{"formula": "AgAl4", "sg": "I4/mmm", "xc": "r2SCAN", "mean atoms-in-molecules (AIM) charge on Ag [e]": -0.77, "mean atoms-in-molecules (AIM) charge on Al [e]": 0.19}
{"formula": "rhombohedral cesium iridium oxide Cs₃Ir₂O₆", "sg": "No. 148", "xc": "r2SCAN", "mean atoms-in-molecules (AIM) charge on Cs [e]": 0.87, "mean atoms-in-molecules (AIM) charge on Ir [e]": 1.77, "mean atoms-in-molecules (AIM) charge on O [e]": -1.03}
{"formula": "Mn3O2F4", "sg": "Pmn21", "xc": "r2SCAN+U", "mean atoms-in-molecules (AIM) charge on Mn [e]": 1.83, "mean atoms-in-molecules (AIM) charge on O [e]": -1.15, "mean atoms-in-molecules (AIM) charge on F [e]": -0.79}
{"formula": "Ba3Mg2Zn4", "sg": "C2/m", "xc": "r2SCAN", "mean atoms-in-molecules (AIM) charge on Ba [e]": 1.09, "mean atoms-in-molecules (AIM) charge on Mg [e]": 1.05, "mean atoms-in-molecules (AIM) charge on Zn [e]": -1.34}